{"compound": "amorphous InGaZnO4", "system": "O atom (bonded to 1 In, 2 Ga and 1 Zn; 3.46 Å from the defect) at interstitial H (charge +1; as a hydroxyl; nearest metals Ga at 2.6 Å, In at 2.6 Å, Zn at 2.6 Å, Zn at 2.9 Å and Ga at 3.2 Å)", "method": "HSE06 on r²SCAN geometries", "remark": "such values missed their lab check; a learned potential made the glass; includes a lasting rearrangement of the glass; the sign means little, as η is near 1", "¹⁷O quadrupolar coupling constant C_Q [MHz]": -3.20}